Computed values

compound & symmetry & case & method & remark & result \\
\hline
SiH$_{3}$Cl adsorbed on the Co/Si-terminated (100) surface of CoSi at an acetylacetonate precoverage of 2.6 nm⁻² & - & 1.56 nm² cell, acac: acetylacetonate & rev-vdW-DF2 & this method missed its lab check on clean surfaces & adsorption energy (negative if bound) -0.49 eV \\
amorphous indium gallium oxide with an atomic In:Ga ratio of 1:1 & - & O atom (bonded to 2 In and 1 Ga at 1.86 to 2.27 Å), defect-free, quenched sample 5 & r²SCAN with semicore states & such values missed their lab check; a learned potential made the glass & quadrupole coupling C_Q of ¹⁷O 5.08 MHz \\
MoO2(acac)2 adsorbed on Mo(321) precovered with 5.4 CH3 per nm² & - & 1.67 nm² cell, acac: acetylacetonate & rev-vdW-DF2 & the layer rearranges into a higher form than its reference, and a lower one may exist; the search may have missed a lower arrangement of the layer & net Bader charge on the adsorbate -3.36 e; work function change on adsorption -0.12 eV; highest harmonic wavenumber of the adsorbate 3097 cm-1 \\
O vacancy with added N near the amorphous Al$_{2}$O$_{3}$/amorphous InGaZnO$_{4}$ interface & - & 2.5 Å into the amorphous InGaZnO4 from interface 2 & HSE06 & one site in one model; a nearby site is lower; a lower state of another sort isn't counted; a lower structure may be missing; the defect moves or rebonds away from this site; an unsure charge correction; not checked against measurements & binding energy (positive if bound) relative to a free N atom (Fermi level at the VBM of amorphous InGaZnO4) 9.84 eV; binding energy (positive if bound) relative to a free N atom (Fermi level at mid-gap of amorphous InGaZnO4) 5.90 eV \\
ordered Hf$_{0.5}$Zr$_{0.5}$O$_{2}$ & P$\bar{1}$ & erbium substituting for zirconium (Er$_{Zr}$), an ordered alloy & HSE06 & this charge state isn't settled & distance from the Er atom to its nearest neighbour, O (charge +3) 2.15 Å; displacement of the Er atom from the lattice site (charge +3) 0.21 Å \\
Ti on the Si site at the coincidence interface between tetragonal WSi$_{2}$(110) and Ta-terminated TaN(0001) in the WC structure & - & one solute atom per 0.71 nm², matched at 4:9 surface cells, rotated by 0.2°, TaN strained by 3.1% and 2.3% & PBEsol & the same calculation in r2SCAN missed its lab check; an idealized interface, with no sites tried inside the TaN; the conductor would break within itself first & Rice-Wang change in the work of separation per solute atom (negative if embrittling) (solute on the WSi2 fracture surface) -0.50 eV \\
polar o-Hf$_{0.25}$Zr$_{0.75}$O$_{2}$ with 6.25% of the cations replaced by Ca and 3.12% of the O sites left vacant as compensation & - & stress-free, one quasi-random Zr23Hf7Ca2O62 cell, uniform polarization reversal with oxygen crossing the cation planes, through Pbcm & r2SCAN & the same calculation in r2SCAN+rVV10 missed its lab check; real films switch at far lower fields & intrinsic coercive field from the path's steepest slope (forward) 17.5 MV/cm; intrinsic coercive field from the path's steepest slope (backward) 17.5 MV/cm \\
boron phosphide (BP) & F$\bar{4}$3m & cleavage fracture on (110) planes & r2SCAN & this method missed its lab check; leaves out plastic flow and lattice trapping & Griffith mode-I fracture toughness (lowest over the crack front's directions) 1.26 MPa m^0.5; Griffith mode-I fracture toughness (highest over the crack front's directions) 1.31 MPa m^0.5 \\
SiH$_{3}$SiH$_{2}$SiH$_{2}$* → SiH$_{2}$SiH$_{2}$* + SiH$_{3}$* step on the ScSi(010) slab with Sc and Si in its terminating layer (bulk axis order c < a < b) & - & - & harmonic transition-state theory on RPBE//rev-vdW-DF2 & - & log10 of the backward rate constant in s⁻¹ (300 °C, per site at unit coverages) 1.8 \\
defective SrHfO$_{3}$ in the perovskite structure with 1 O vacancy and 1 Hf-site Zn per 8 f.u. & - & lowest arrangement found, stress-free, space group P1, pseudocubic axes a ≤ b ≤ c & PBEsol & not checked against measurements; includes local shifts around the defects & mean polar displacement of Hf along a 0.038 Å; mean polar displacement of Hf along b 0.013 Å; mean polar displacement of Hf along c 0.007 Å; ionic polarization from formal charges 4.8 μC/cm² \\
amorphous InGaZnO4 with 6.9 OH per nm² & - & surface Ga atom (bonded to 4 O; 4.7 Å below the adsorbate-free surface's top heavy atom) beside the adsorbed product of the step O-H* + O-AlMeCl* → (O)2AlCl* + CH4 (earlier: AlMe2Cl monomer binds at O-H and loses Me as CH4), coverage 0.86 per nm² & HSE06 ΔSCF on r²SCAN+rVV10 geometries & its lab check passed, but had no case like this; one small patch, and a learned potential made the glass; the surface is metastable, as it has a lower form; the product may have lower forms & core-level Ga 2p3/2 binding-energy shift (relative to the substrate's own line) -0.20 eV \\
zinc-blende ZnSe & F-43m & P on Zn's site, charge +1, no free-carrier scattering, 1e20 defects/cm³ & r²SCAN + T-matrix and Boltzmann transport & this method missed its lab check on dopants that give free carriers; the defect's scattering is probably a little low & mean phonon-defect scattering rate (0.5 THz) 2.4 ns⁻¹; mean phonon-defect scattering rate (1 THz) 230 ns⁻¹; mean phonon-defect scattering rate (1.5 THz) 110 ns⁻¹; mean phonon-defect scattering rate (2 THz) 53 ns⁻¹; mean phonon-defect scattering rate (3 THz) 37 ns⁻¹ \\
scandium trialuminide (Al$_{3}$Sc) & Pm$\bar{3}$m & random substitution of scandium by niobium, 12.0 per 100 lattice sites, or 48% of the Sc sites & PBEsol & - & shortest distance from Nb to the nearest Nb 3.96 Å; shortest distance from Nb to the nearest Sc 3.97 Å; shortest distance from Nb to the nearest Al 2.78 Å; shortest distance from Sc to the nearest Sc 3.99 Å; shortest distance from Sc to the nearest Al 2.82 Å; shortest distance from Al to the nearest Al 2.78 Å \\
silicon carbide (SiC) & P6$_{3}$mc & interstitial C at the core of the basal 90° Shockley partial dislocation with C core atoms, 4H polytype, Burgers vector 1/3⟨1-100⟩, line along ⟨11-20⟩, glide plane (0001), core structure: glide set, with the single-period reconstruction, one defect per 12.3 Å of line & HSE06 on r²SCAN geometries & not checked against measurements & most stable charge state (at the core, Fermi level at mid-gap) 0.00 e; most stable charge state (in the bulk, Fermi level at mid-gap) 0.00 e; transition level above the bulk valence band (+2/+1, at the core) 0.85 eV; transition level above the bulk valence band (+1/0, at the core) 0.86 eV; transition level above the bulk valence band (0/-1, at the core) 2.25 eV; transition level above the bulk valence band (+2/+1, in the bulk) 0.99 eV \\
rutile (titanium dioxide) & - & osmium substituting for titanium (Os$_{Ti}$), net spin 2 μB at charge 0 and 1 μB at charge -1 & DD-r²SCAN + one-dimensional multiphonon theory with HSE06 coupling & the carrier changes its orbital on the way; depends on the cell's size; from an extrapolated curve; such values missed their lab check badly, and real capture can be far faster & direct multiphonon capture cross-section at 300 K (electron capture at charge 0) 1.3e-16 cm² \\
gas-phase oxidative addition of Si$_{2}$H$_{6}$ to the N,N'-dimethylacetamidinate complex Ir(Me-amd)(CO), forming Ir(Me-amd)(SiH$_{3}$)$_{2}$(CO) & - & Me-amd: N,N'-dimethylacetamidinate & ωB97X-D3(BJ) & - & Si-Si distance (broken bond, in the product) 2.84 Å; Si-Si Mayer bond order (broken bond, in the product) 0.23; Ir-Si distance (new bond in the product) 2.32 Å; Hirshfeld charge on the Ir in the product 0.09 e \\